DFT results

1. elementary step AlCl3* + * → AlCl2* + Cl* on RuAl(100) with Al termination: RPBE//rev-vdW-DF2 (remark: no saddle was found on the path) top of the proposed energy profile, referenced to the adsorbed reactant 0.51 eV, E_max of the proposed path vs. gas-phase reactant -1.16 eV
2. reaction 2 Ni(tmeda)Cl2(g) + 4 Si2Cl6(g) → Ni2Si(s) + 2 tmeda(g) + 7 SiCl4(g), tmeda: tetramethylethylenediamine: rev-vdW-DF2 (remark: this method missed its lab check, putting depositions too far uphill) reaction energy from total electronic energies -3.64 eV, free energy of reaction, ΔGr, at 200 °C and a partial pressure of 1 bar for each gas -5.92 eV, free energy of reaction, ΔGr, at 300 °C and a partial pressure of 1 bar for each gas -6.32 eV, free energy of reaction, ΔGr, at 400 °C and a partial pressure of 1 bar for each gas -6.71 eV
3. a-InGaZnO (In:Ga:Zn = 2:1:1), In atom (neighbours O at 2.11, 2.13, 2.15, 2.20 and 2.34 Å; nearest metal Ga at 2.96 Å; 2.34 Å from the defect) at an O vacancy (charge +1; the missing O was bonded to 4 In; nearest metals In at 1.9 Å, In at 2.3 Å, In at 2.5 Å, In at 2.7 Å and In at 3.6 Å): LAK on r²SCAN geometries (remark: a learned potential made the glass; this form is never the stable one in HSE06) s-projected atomic spin population (PAW sphere) 0.008 electrons, on-site p spin magnetisation within the PAW radius 0.013 electrons, d contribution to the atomic spin moment inside the PAW sphere 0.006 electrons
4. Ba3Cd2As4 (C2/m), relaxed using the r2SCAN functional, b the shortest axis and a the longest: LAK + Boltzmann transport with a constant relaxation time (remark: the same calculation in r2SCAN missed its lab check on Hall coefficients for a constant mean free path; without dispersion, so weakly bound layers or chains may lie too far apart; its Fermi surface is small, so slight doping could change this greatly; it has a gap, or nearly one, in some functional, so may be no metal; a component's sign depends on the scattering that is assumed; so anisotropic that a polycrystal's value can lie far from the mean) direction-averaged ordinary low-field Hall coefficient RH at 295 K (negative for electrons) 588 ×10⁻¹⁰ m³/C
5. second intermediate in the aqueous cleavage of the Si-O bond of Si(OH)3-OSiH3 (a cluster model of SiO2) by water, 6 further explicit waters, in pure water, associative path; at this point: adduct: B3LYP-D4/C-PCM length of the Si–O bond to the leaving group 1.995 Å
6. diffusion of the Mo vacancy along the coincidence interface of tetragonal MoSi2(110) with N-terminated wurtzite AlN(000-1), matched at 4:9 surface cells, rotated by 0.1°, AlN strained by -2.8% and -3.1%: r2SCAN (remark: this method missed its lab check; an idealized interface) defect segregation energy with respect to bulk MoSi2 (negative = bound) -2.63 eV
7. Si, fluorine substitutional (FSi), neutral charge state, 1 unpaired electron, off-site F, resembling a vacancy–interstitial pair, defect concentration 1 × 10²⁰ cm⁻³: r²SCAN + T-matrix and Boltzmann transport (remark: this method missed its lab check; leaves out scattering by the defect's spin or reorientation; rough, as its spin state depends on the k-points; rough, as an atom is too loosely held to be harmonic) average inverse relaxation time for phonon-defect scattering at 1 THz (force-constant change ΔK only) 1.1 ns⁻¹, average inverse relaxation time for phonon-defect scattering at 1.5 THz (force-constant change ΔK only) 14 ns⁻¹, average inverse relaxation time for phonon-defect scattering at 2 THz (force-constant change ΔK only) 450 ns⁻¹, average inverse relaxation time for phonon-defect scattering at 3 THz (force-constant change ΔK only) 110 ns⁻¹, average inverse relaxation time for phonon-defect scattering at 4 THz (force-constant change ΔK only) 150 ns⁻¹, average inverse relaxation time for phonon-defect scattering at 6 THz (force-constant change ΔK only) 170 ns⁻¹
8. gas-phase reaction AsH2(tBu) → AsH(tBu) + H: ωB97M-V//PBE0-D3(BJ) bond dissociation enthalpy at 298 K 306.2 kJ/mol, Gibbs free energy change of the reaction at 298 K and 1 bar 271 kJ/mol, Gibbs free energy change of the reaction at 500 K and 1 bar 246 kJ/mol, Gibbs free energy change of the reaction at 700 K and 1 bar 220 kJ/mol
9. α-Al2O3 (0001) (hydroxylated, bridging OH: 15.3 nm⁻²), F atom (in F5Mo; bonded to Mo) of the adsorbed product of the step O-H* + MoF6 → O-MoF5* + HF, at a coverage of 0.73/nm²: r²SCAN ΔSCF on r²SCAN+rVV10 geometries (remark: not checked against measurements; the product may have lower forms; less sure, as electrons probably drifted into a level that the hole pulls down; a charge-transfer final state, so the main line may lie higher) chemical shift ΔEb of the fluorine 1s binding energy relative to fluorine bonded to molybdenum in MoF6 vapour -4.44 eV, final-state relaxation contribution to the F 1s chemical shift from fluorine bonded to molybdenum in the free MoF6 molecule -1.19 eV
10. F atom elimination from CuFCl upon gas-phase electron capture to leave the CuCl⁻ anion: PBE0-D3(BJ)//ωB97X-D3(BJ) (remark: not checked against measurements) 0 K thermochemical limit for the reaction 1.95 eV
11. gaseous YH2, name: yttrium dihydride: binary-encounter-Bethe (BEB) theory on Hartree-Fock orbitals with an ωB97M-V threshold (remark: not checked against measurements; Hartree-Fock's electronic state may differ from DFT's) total electron-impact ionization cross section at 8 eV 0.670 Å², total electron-impact ionization cross section at 10 eV 1.30 Å², total electron-impact ionization cross section at 12 eV 2.31 Å², total electron-impact ionization cross section at 15 eV 3.76 Å², total electron-impact ionization cross section at 20 eV 5.33 Å², total electron-impact ionization cross section at 30 eV 6.61 Å²
12. gas-phase ligand exchange Pt(acac)2 + BH3 → PtH(acac) + BH2OC(CH3)(CHC(CH3)(O)), acac: acetylacetonate: PW6B95-D3(BJ)//ωB97X-D3(BJ) (remark: not checked against measurements) ΔH of reaction at 298 K -21.1 kJ/mol
13. the reaction CH3F* → CH3* + F* on Si-terminated tetragonal MoSi2(112): harmonic transition-state theory on RPBE//rev-vdW-DF2 (remark: a structure isn't fully relaxed) base-10 logarithm of the forward reaction rate constant in s⁻¹ at 200 °C 6.4, base-10 logarithm of the forward reaction rate constant in s⁻¹ at 300 °C 7.4, base-10 logarithm of the forward reaction rate constant in s⁻¹ at 400 °C 8.1, common logarithm of the rate constant of the back reaction in s⁻¹ per site, at 300 °C and unit coverages -17.0, log10 of the fraction of gas-phase collisions with the surface that lead to reaction at 300 °C -7.6
14. gaseous MoCl3(OtBu)⁻, anion of: (tert-butoxo)trichloromolybdenum: ωB97M-V//ωB97X-D3(BJ) lowest-energy spin multiplicity 4
15. 180° ferroelectric domain wall lying in the (10-10) plane of wurtzite Al0.917Lu0.083N, inversion boundary IDB* with zigzag structure, one sample of random alloy disorder on 216 sites: PBEsol on r²SCAN+rVV10 geometries (remark: not checked against measurements) domain wall energy 202 mJ/m², average Peierls-type barrier for one-step motion of a flat domain wall 478 mJ/m²
16. Ta in place of Li at the 180° domain wall on (11-20) in R3c LiTaO3, the Y wall, charge +4, defect at (0.25, 0.25, 0.25) of the non-polar parent's rhombohedral cell, one defect per 81 Å² of wall: r²SCAN+rVV10 (remark: not checked against measurements; the periodic cell distorts the wall's potential step; uncorrected for its images' field, which can attract the wall) energy barrier for the domain wall to step through the defect in the easier direction 1.217 eV, activation energy for the domain wall to step through the defect (harder direction) 1.235 eV, overall activation energy for the domain wall to cross the defect, easier direction 1.244 eV, overall migration barrier of the domain wall past the defect in the harder direction 1.287 eV
17. reaction O2* → 2 O* on Ru(0001) precovered with 2.0 tmm per nm², 1.02 nm² cell, tmm: trimethylenemethane: optB88-vdW//rev-vdW-DF2 (remark: not checked against measurements; an adsorbed state may be short-lived; it may split as it lands) ΔrE for separately adsorbed species -3.53 eV
18. atomic H adsorbed on Si-terminated CoSi2(111) precovered with 2.0 Co(Cp) per nm², 1.49 nm² cell: optB88-vdW//rev-vdW-DF2 (remark: the same calculation in rev-vdW-DF2 missed its lab check on clean surfaces) ΔEf (vs. H2(g)) -0.19 eV
19. zincblende Al0.67Sc0.33N with 4.17% of the cations replaced by Mg and 4.17% of the anions by O, fully relaxed, single Al30Sc16Mg2N46O2 SQS: HSE06 on r²SCAN+rVV10 geometries (remark: this method missed its lab check) computed electronic band gap (counting any defect levels) 3.91 eV
20. CH2CCHC(CH2)OH–ScSi(010) adsorption system (scandium/silicon surface termination, Miller indices in the c < a < b setting): detailed balance with unit sticking on r²SCAN+rVV10//rev-vdW-DF2 (remark: the same calculation in rev-vdW-DF2 missed its lab check on binding energies) log₁₀ of the desorption rate coefficient in s⁻¹ at 200 °C -15.4, log₁₀ of the desorption rate coefficient in s⁻¹ at 300 °C -9.5, log₁₀ of the desorption rate coefficient in s⁻¹ at 400 °C -5.4
21. In-Zn-O in the amorphous phase (In:Zn at. ratio 2:1), O atom (neighbours Zn at 1.95 Å (which has 4 O), In at 2.15 Å (6 O), In at 2.22 Å (4 O), In at 2.23 Å (6 O); 3.39 Å from the defect) at an O vacancy (charge +1; the missing O was bonded to 4 In; nearest metals In at 2.0 Å, In at 2.3 Å, In at 2.4 Å, In at 2.8 Å and Zn at 3.7 Å): HSE06 on r²SCAN geometries (remark: a learned potential made the glass; the structure isn't a minimum in HSE06; it may ionize in a larger cell; this form is never the stable one in HSE06) s-projected atomic spin population (PAW sphere) 0.004 electrons, on-site p spin magnetisation within the PAW radius 0.037 electrons
22. rutile SnO2 (P42/mnm), interstitial Cu, in the lowest form on its migration path: HSE06 (remark: the supercell may bias an open shell's anisotropy; not checked against measurements) P_min (q = +2, EF at VBM), lowest principal value of the elastic dipole tensor Pij (P > 0 for expansion) 5.6 eV, intermediate principal double-force moment of the defect (elastic dipole, positive = expansive), charge +2, Fermi level at the top of the valence band 10.4 eV, largest principal value of the elastic dipole tensor in charge state +2 with the Fermi level at the VBM (positive for lattice expansion) 14.7 eV
23. W(CO)6 adsorbed on chlorinated m-HfO2(-111) (2.3 nm⁻² terminal Cl, 6.9 nm⁻² bridging Cl), molecular adsorbate, areal density 0.76 nm⁻²: ωB97M-V//r²SCAN+rVV10 (remark: not checked against measurements) adsorption energy E_ads (negative = exothermic) -0.55 eV
24. gas-phase reaction AsF → As + F: a collision-limit estimate on ωB97M(2)//PBE0-D3(BJ) (remark: not checked against measurements) upper bound on log10(k∞/s⁻¹) at 200 °C -29.8, upper bound on log10(k∞/s⁻¹) at 300 °C -22.0, upper bound on log10(k∞/s⁻¹) at 400 °C -16.5